DFT results

Q: What does r²SCAN give for Sc4ZrAg (space group P4/mmm)?
A: The enthalpy of formation is -0.1 eV per atom.

Q: What does SevenNet-0 (machine-learned potential) give for CsH3Zn2S2O10 (space group C2/m)?
A: The enthalpy of formation is -1.5 eV per atom.